DFT results

We ran DFT (r2SCAN) on Co₄CuAgAl₂ (space group #65) (+3% biaxial strain in the (001) plane) and found that its computed band gap is 0.00 eV.
When Rb₂Sc₂F₄Br₃Cl (space group #107) is calculated with DD-RSH-CAM, the computed band gap is 7.77 eV.
When Pb₃ZnSTe₃ (space group #160) (on the lattice of Pb3CdSTe3) is calculated with PBE0 (remark: doubtful: the cells may differ in a second way, such as a distortion that only some of them made, so their differences needn't come from the stated change), the computed band gap is 1.26 eV.
We ran DFT-PBEsol on W₂VC₃ (space group #8) and found that its computed band gap is 0.00 eV.
We ran HSE06+D3(BJ) on Ta4Se3S5 (space group P3m1) (on the lattice of Pd4Se3S5) and found that its computed band gap is 0.00 eV.
We ran HSEsol+SOC on HfIrCuSn (space group I-4m2) and found that its computed band gap is 0.66 eV.
When WAsO₄ (space group #38) is calculated with HSE12s, the computed band gap is 0.00 eV.
When cesium tin bromide (CsSnBr₃) (space group #140) is calculated with DFT (LDA), the computed band gap is 0.50 eV.
When Ru₅Ge (space group #10) (-1% uniaxial strain along [010]) is calculated with HISS, the computed band gap is 0.00 eV.
We ran evGW@r2SCAN on MgGaAlSeSTe2 (space group P1) (+1.5% biaxial strain in the (010) plane, other dimensions held) and found that its computed band gap is 3.39 eV.
We ran HSE06+D3(BJ) on In3Ga5Se5S3 (space group P3m1) (+0.75% biaxial strain in the (0001) plane) and found that its computed band gap is 1.46 eV.
When SrSeF₆ (space group #12) is calculated with DD-r2SCANH+SOC, the computed band gap is 8.53 eV.